First-principles data

(210) PtAsP surface (space group P2₁3), top layer As, then a half-occupied layer of Pt and P, from the bulk band edges / DFT (r2SCAN) / ionization potential 5.2 eV
gallium arsenide, diffusion of interstitial C, zinc-blende, neutral charge state, unpaired electrons: 2 / CCSD(T) embedded in RPA+ (remark: The search reached its limit of time before it had tried every likely hop, so a lower path is likelier than usual; If the spin changes on the way, to 0 unpaired electrons, the barrier in r2SCAN could be as low as 0.86 eV; If the spin changes on the way, to 0 unpaired electrons, the barrier in HSE06 could be as low as 0.87 eV; The region's orbitals weren't clearly set apart from the rest in both structures, so the two regions may not be alike) / migration barrier (in all three dimensions) 1.12 eV
InBi₂Se₄ (space group R3̄m) / r2SCAN+rVV10 / calculated layer band gap 0.00 eV
(011̄2) MnYBa₃S₆ surface (space group R3̄c), top layer a half-occupied layer of Ba, then S / r2SCAN+rVV10 / work function 4.0 eV
ditungsten carbide (space group P3̄1m), isolated Sb solute atom / DFT (r2SCAN) (remark: it replaces W) / heat of solution at saturation 4.50 eV / change of volume 6.2 Å³ per solute atom
WTi₃ (space group Fm3̄m), isolated In solute atom / DFT (r2SCAN) (remark: it replaces W; with a chemical potential of -0.11 eV for the replaced atom) / heat of solution from its element -1.53 eV
CaNi₂O₅ (space group Pmmn) / DFT (r2SCAN) / magnetic moment 0.0 μB/atom
Te₁₋ₓOₓ (x = 0.027) (space group P3₁21), random solid solution / r2SCAN+rVV10 / mixing energy -17.2 meV/atom / interaction parameter -0.661 eV per shared site / density 6.14 g/cm³ / volume above Vegard's law 0.7 %
(001) chromium(II) orthosilicate surface (space group Fddd), top layer 2 O, then Cr₂Si, from the bulk band edges / r2SCAN+U / electron affinity 3.0 eV
(001) SrXe₃F₁₈P₂ surface (space group C2/m), top layer F, then F (out of Xe₂F), F₂P, F, F, 2 F, 2 Xe (out of Xe₂F), 2 F, Sr and 2 F, from the bulk band edges / hybrid DFT (HSE06) / ionization potential 11.6 eV
LaTi0.625Ga0.375O3 (space group Pnma), random alloy / r2SCAN+U / volume 12 Å³/atom
ZrSr₆O₈ (space group Fm3̄m), V_O defect, site multiplicity 24, Wyckoff letter e, coordinates 0.21 0 0 / r2SCAN with HSE06 band edges (remark: further charges may be stable) / unpaired electrons (charge +2) 0.00 / unpaired electrons (charge +1) 1 / unpaired electrons (charge 0) 0.00
InAl3Sb4 (space group P-43m), self-trapped hole / r2SCAN+rVV10 (remark: no self-trapped carrier was found) / trapping energy 0.00 eV
cubic diamond (carbon), O_C–O_C / DFT (r2SCAN) / binding energy (positive if they attract) (O_C(+1) + O_C(+1) → O_C–O_C(+2)) 4.19 eV / binding energy (positive if they attract) (O_C(0) + O_C(+1) → O_C–O_C(+1)) 4.72 eV / binding energy (positive if they attract) (O_C(0) + O_C(0) → O_C–O_C(0)) 4.64 eV / binding energy (positive if they attract) (O_C(-1) + O_C(0) → O_C–O_C(-1)) 4.60 eV / binding energy (positive if they attract) (O_C(-1) + O_C(-1) → O_C–O_C(-2)) 3.73 eV
4H-silicon carbide, Ge_Si–V_Si / hybrid DFT (HSE06) (remark: Ge_Si–v_Si(0) can rearrange into a lower defect; Ge_Si–v_Si can rearrange into a lower defect; v_Si can rearrange into a lower defect) / binding energy (positive if they attract) (Ge_Si(0) + v_Si(0) → Ge_Si–v_Si(0)) -0.03 eV
(010) Ca₃Si₈P₁₄ surface (space group P2₁/c), top layer 3 P, then 3 Si, from the bulk band edges / hybrid DFT (HSE06) / electron affinity 3.8 eV